First-principles data

| formula | symmetry | functional | result |
|---|---|---|---|
| BaMgCdBi2 | P3m1 | r2SCAN+rVV10 | average Bader volume of Ba 29.8 Å³; average Bader volume of Mg 8.7 Å³; average Bader volume of Cd 27.3 Å³; average Bader volume of Bi 51.6 Å³ |
| Li4RhIrGa2 | P-4m2 | r²SCAN | average Bader volume of Li 3.2 Å³; average Bader volume of Rh 26.7 Å³; average Bader volume of Ir 29.7 Å³; average Bader volume of Ga 17.8 Å³ |
| K2LaBr5 | Pnma | r2SCAN+rVV10 | average Bader volume of K 21.2 Å³; average Bader volume of La 21.4 Å³; average Bader volume of Br 38.2 Å³ |
| Ti4Mo2Ga3C3 | C2/c | r²SCAN | average Bader volume of Ti 9.5 Å³; average Bader volume of Mo 14.5 Å³; average Bader volume of Ga 19.6 Å³; average Bader volume of C 11.3 Å³ |
| Y3MgRu | Fmmm | r²SCAN | average Bader volume of Y 21.0 Å³; average Bader volume of Mg 33.4 Å³; average Bader volume of Ru 34.4 Å³ |
| TlInTiF6 | Cm | r2SCAN+U | average Bader volume of Tl 27.9 Å³; average Bader volume of In 26.2 Å³; average Bader volume of Ti 6.5 Å³; average Bader volume of F 14.5 Å³ |
| Fe2Cl3F | C2/m | r2SCAN+U+rVV10 | average Bader volume of Fe 10.6 Å³; average Bader volume of Cl 27.7 Å³; average Bader volume of F 14.2 Å³ |
| IrAuIn3 | P2 | r²SCAN | average Bader volume of Ir 24.4 Å³; average Bader volume of Au 25.4 Å³; average Bader volume of In 20.9 Å³ |
| V2MoCo9 | R3m | r²SCAN | average Bader volume of V 9.1 Å³; average Bader volume of Mo 12.5 Å³; average Bader volume of Co 11.2 Å³ |
| Ta6Nb | R-3 | r²SCAN | average Bader volume of Ta 18.2 Å³; average Bader volume of Nb 17.1 Å³ |
| Nb2CoIr9 | P4/mmm | r²SCAN | average Bader volume of Nb 10.8 Å³; average Bader volume of Co 9.6 Å³; average Bader volume of Ir 15.8 Å³ |
| Ga2Se2S | Cc | r²SCAN | average Bader volume of Ga 14.0 Å³; average Bader volume of Se 31.5 Å³; average Bader volume of S 31.0 Å³ |
| BaHgI4 | I41/amd | r2SCAN+rVV10 | average Bader volume of Ba 28.8 Å³; average Bader volume of Hg 27.9 Å³; average Bader volume of I 52.7 Å³ |
| Ba2Ni2Ga | R-3m | r2SCAN+rVV10 | average Bader volume of Ba 41.4 Å³; average Bader volume of Ni 17.4 Å³; average Bader volume of Ga 18.9 Å³ |
| Tl3CeY2Te6 | C2/m | r2SCAN+rVV10 | average Bader volume of Tl 32.2 Å³; average Bader volume of Ce 22.8 Å³; average Bader volume of Y 16.7 Å³; average Bader volume of Te 44.5 Å³ |
| CeBiPuO2 | I4mm | r²SCAN | average Bader volume of Ce 19.4 Å³; average Bader volume of Bi 41.7 Å³; average Bader volume of Pu 20.2 Å³; average Bader volume of O 12.6 Å³ |
| Na6WO6 | R-3 | r²SCAN | average Bader volume of Na 8.7 Å³; average Bader volume of W 8.8 Å³; average Bader volume of O 17.1 Å³ |
| Au2Al | Pnma | r²SCAN | average Bader volume of Au 21.8 Å³; average Bader volume of Al 6.4 Å³ |
| Zr8C5 | R-3m | r²SCAN | average Bader volume of Zr 16.6 Å³; average Bader volume of C 15.3 Å³ |
| LaIrInGa4 | P4/mmm | r²SCAN | average Bader volume of La 21.0 Å³; average Bader volume of Ir 23.6 Å³; average Bader volume of In 24.5 Å³; average Bader volume of Ga 18.3 Å³ |
| Cd3O2F2 | P21/c | r²SCAN | average Bader volume of Cd 16.4 Å³; average Bader volume of O 14.6 Å³; average Bader volume of F 14.6 Å³ |
| YF3 (yttrium trifluoride) | P63cm | r²SCAN | average Bader volume of Y 11.5 Å³; average Bader volume of F 11.4 Å³ |
| Ba5In4Sb6 | Pmmn | r2SCAN+rVV10 | average Bader volume of Ba 30.0 Å³; average Bader volume of In 28.4 Å³; average Bader volume of Sb 47.7 Å³ |
| La4IrAsSe2 | P2/m | r2SCAN+rVV10 | average Bader volume of La 22.8 Å³; average Bader volume of Ir 34.0 Å³; average Bader volume of As 34.1 Å³; average Bader volume of Se 34.3 Å³ |